When ZrSnSe4 (P-3m1) (temperature: 300) is calculated with r2SCAN+rVV10, the maximum directional lattice thermal conductivity at 300 K from the Boltzmann transport equation with r2SCAN is 9.92 W m⁻¹ K⁻¹, the κL (avg., isotopically pure, 300 K, r2SCAN-BTE) is 7.18 W m⁻¹ K⁻¹, the τ_4ph⁻¹/τ_tot⁻¹ for heat-carrying modes (r2SCAN-BTE, T = 300 K) is 5.5 %, the κ-weighted median phonon MFP (r2SCAN, BTE, 300 K) is 40.0 nm, the lattice contribution to the thermal conductivity along a at 300 K (Boltzmann transport, r2SCAN functional) is 9.92 W m⁻¹ K⁻¹ and the lattice contribution to the thermal conductivity along b at 300 K (Boltzmann transport, r2SCAN meta-GGA) is 9.92 W m⁻¹ K⁻¹.